First-principles data

[CCSD(T)//ωB97X-D3(BJ)] gaseous HfCl2(NH3), name: amminedichlorohafnium (remark: not checked against measurements): adiabatic electron affinity (the anion is in loosely held pieces) = 0.75 eV, anion vertical detachment energy (the anion is in loosely held pieces) = 1.64 eV